{"formula": "Cl₄KRb₂Tl", "sg": "#166", "xc": "r2SCAN+rVV10", "ΔHf [eV/atom]": -2.00}
{"formula": "Na2TmHg2Tl3", "sg": "Cmcm", "xc": "DFT-r2SCAN", "ΔHf [eV/atom]": -0.24}
{"formula": "BeRbSb", "sg": "#12", "xc": "DFT-HSE06", "ΔHf [eV/atom]": -0.30}
{"formula": "HfRu2Si2", "sg": "I4/mmm", "xc": "DFT-r2SCAN", "ΔHf [eV/atom]": -0.78}
{"formula": "BCNb₄S₂", "sg": "#164", "xc": "DFT-r2SCAN", "ΔHf [eV/atom]": -0.98}
{"formula": "Fe₈ScSi₄Ti₃", "sg": "#221", "xc": "DFT-r2SCAN", "ΔHf [eV/atom]": -0.43}
{"formula": "BiHf₂P", "sg": "#194", "xc": "DFT-r2SCAN", "ΔHf [eV/atom]": -0.91}
{"formula": "MgNa₂S₄Sn", "sg": "#121", "xc": "DFT-r2SCAN", "ΔHf [eV/atom]": -1.13}